the (10-11) TiO2 surface in P3121 (3.9 Å thin film) was studied in WC (remark: doubtful: it includes the strain energy of another functional's geometry), where its surface energy equals 0.53 J/m². Measurements on TiO2 (rutile, P42/mnm) find a mean surface energy of 2.2 J/m² (surface enthalpy). Neutral Va_Br in BeBr2 in P3121 (simulation box of 27 atoms) was studied in DFT (LDA), where its net spin moment of the cell equals 1 μB and its largest spin moment on one atom equals 0.113 μB. Within PET-OMat-S (machine-learned potential), neutral Te_Bi in a sheet of GeBi2Te4 (28-atom cell, chemical potentials of the pure elements) is found to have a formation energy of 1.07 eV. Within DFT (PBE), the (111) fluorite-type SrF2 surface (13.5 Å thin film) is found to have a surface energy of 0.34 J/m². As measured, it has a surface energy of 0.42 J/m² (single crystal, (111) face, cleavage).